DFT results

At the r2SCAN level, ordered Na₁.₅Li₀.₅CO₃ [Cm] shows a conduction-band effective mass of 0.66 mₑ.
According to PBE+D3(BJ), Sb_Sn (site 4 of 4) in ordered SnS₁.₇₅Se₀.₂₅ [Pm] (1 in 8) (remark: doubtful: the moment doesn't fit the electron count, so bands are partly filled on this k-mesh) has a net μ_spin per cell of 0.558 Bohr magnetons and a highest spin moment of any atom of 0.082 Bohr magnetons.
According to r2SCAN, GeSi5N8 [Pm] has a reciprocal of the direction-averaged inverse hole effective mass of 1.074 mₑ.
At the PBE level, a thin (110)-oriented layer of CoFe (about 12 Å thick) shows a work function Φ of 4.84 eV.
At the rev-vdW-DF2 level, Bi_Mo (site 1 of 2) in ordered W₀.₂₅Mo₀.₇₅S₂ [Imm2] (1 in 6) shows a substitution energy of 6.44 eV.
According to PBE, Cd_Al (site 2 of 2) in Al₄InN₆Sc [Cm] (25% Cd) (remark: doubtful: the moment doesn't fit the electron count, so bands are partly filled on this k-mesh) has a net μ_spin per cell of 0.684 Bohr magnetons and a highest spin moment of any atom of 0.117 Bohr magnetons.
According to EAM (force field), Co₂CuNi [I4/mmm] has an average volume per atom of 11.2 A^3/atom.
According to vdW-DF2, a sheet of WMoO6 [Pmn21] (1 layer) (remark: doubtful) has a conduction band minimum below the vacuum level of 7.24 eV.